Q: What does RPBE ΔSCF on r2SCAN+rVV10 geometries give for a surface Ru atom (bonded to 9 Ru, and to 2 O of the adsorbate; 0.1 Å above the adsorbate-free surface's top heavy atom; one of 2 alike) beside intact adsorbed RuO4 on bare (0001)-oriented ruthenium surface (at a coverage of 0.99/nm²) (remark: its lab check passed, but had no case like this; partly dissociated, with a bond stretched by over 18%; at best metastable, as a reacted form is lower)?
A: The core-level Ru 3d5/2 binding energy (from the Fermi level, calibrated to one measured line) is 280.22 eV and the core-level Ru 3d5/2 binding-energy shift (relative to the substrate's own line) is 0.23 eV.

Task: estimate the r2SCAN+rVV10 result for the etch step (*Ge)(*Si)(*SiH)SiH + H2O2(g) → (*Ge)(*SiH)SiH(OH) + *Si(OH) (H2O2 breaking the Si-Si back bond; Ge in place of one of the site's Si neighbours) on Si(100)-(2×1) slab fully H-capped at the dimers, one H per dimer atom (surface unit cell of 1.18 nm²).
Answer: zero-point correction to the adsorption energy before reaction 0.04 eV and zero-point correction to the reaction energy (from the separated reactants to the product) 0.07 eV

Q: What does ωB97M-V//ωB97X-D3(BJ) give for the gas-phase dissociative electron attachment e⁻ + Hmmp → (CH3)2COH⁻ + CH2OMe (parent molecule: 1-methoxy-2-methyl-2-propanol) (remark: not checked against measurements)?
A: The thermochemical threshold energy at 0 K is 3.62 eV.

Task: estimate the r2SCAN-D4//ωB97X-D3(BJ) result for gaseous SiHBr (name: bromosilylene) (remark: not checked against measurements).
Answer: vertical electron affinity 1.31 eV, adiabatic electron affinity 1.50 eV and anion vertical detachment energy 1.62 eV

Q: What does ωB97M-V//ωB97X-D3(BJ) give for F⁺ elimination from BFBr⁺ in vacuum to yield BBr (remark: not checked against measurements)?
A: The dissociation energy at 0 K is 15.27 eV.

Q: What does PBEsol (partly with r2SCAN force constants) + T-matrix and Boltzmann transport give for Ag replacing C (Ag_{C}) in beta-silicon carbide (+3 charge state, excluding phonon scattering by free carriers) (remark: the same calculation in r2SCAN missed its lab check on dopants that give free carriers; the defect's scattering is probably a little low; from a small supercell, whose images affect the defect strongly)?
A: The threshold defect concentration (lowering the lattice thermal conductivity at 300 K by 10%) is 3.5e+18 cm⁻³ and the threshold defect concentration (lowering the lattice thermal conductivity at 300 K by 50%) is 4.9e+19 cm⁻³.

Q: What does binary-encounter-Bethe (BEB) theory on Hartree-Fock orbitals with an ωB97M-V threshold give for gaseous HfMe(NMe2)2 (name: bis(dimethylamido)(methyl)hafnium) (remark: not checked against measurements; Hartree-Fock's electronic state may differ from DFT's)?
A: The total electron-impact ionization cross section at 50 eV is 22.4 Å², the total electron-impact ionization cross section at 70 eV is 23.6 Å², the total electron-impact ionization cross section at 100 eV is 22.8 Å², the total electron-impact ionization cross section at 200 eV is 18.0 Å², the total electron-impact ionization cross section at 500 eV is 10.5 Å² and the total electron-impact ionization cross section at 1000 eV is 6.37 Å².

Task: estimate the r2SCAN+rVV10 result for the reaction Ru(tmm)(CO)3 → Ru(tmm)(CO)2* + CO (Ru(tmm)(CO)3 = tricarbonyl(trimethylenemethane)ruthenium) at a full inhibitor layer of 2,2,6,6-tetramethyl-3,5-heptanedione (enol) (bound by Hthd + OH* → C11H19O2* + H2O; 1.4 per nm²) on amorphous SiO2 with 4.1×10¹⁴ OH/cm² (1.45 nm² surface unit cell) (remark: an unconfirmed saddle; one patch of a glass that a learned potential made; the reference layer relaxed to a lower form; the slab has a lower form).
Answer: Bader charge of the reacting O atom at the transition state -1.47 e, Bader charge of the reacting Ru atom at the transition state 0.86 e and Bader charge of the reacting C atom at the transition state 1.19 e

Q: What does ωB97M-V//ωB97X-D3(BJ) give for the gas-phase dissociative ionization e⁻ + InCl(NEtMe) → In(NEtMe) + Cl⁺ + 2 e⁻ (remark: not checked against measurements)?
A: The thermochemical threshold energy at 0 K is 15.45 eV.

Q: What does HSE06 give for an extra Se atom on the S side of free-standing Janus monolayer MoSSe in the 2H phase (remark: such sites, shapes and spins missed their lab check)?
A: The net spin moment (charge +1) is 1 μB and the net spin moment (charge 0) is 0.0 μB.

Task: estimate the LC-ωPBE-D3(BJ)/SMD//B3LYP-D4 result for the aqueous cleavage of the Si-Si bond of Si(SiH3)2(OH)-SiH3 (a cluster model of silicon) by water (2 further explicit waters, in pure water, direct path with no adduct) (remark: this method missed its lab check).
Answer: Gibbs energy barrier at 25 °C (largest rise from the reactants or any minimum reached first) 135.1 kJ/mol and log10 of the Eyring rate per bond in s⁻¹ (25 °C, in pure water) -10.9

Q: What does r2SCAN give for cleavage on the (10-10) plane of ZnO (space group P63mc) (wurtzite structure, cut between atomic planes 1.87 Å apart, with Zn and O outermost on both sides)?
A: The density of broken bonds is 11.8 per nm² and the longitudinal elastic stiffness along the plane's normal is 212 GPa.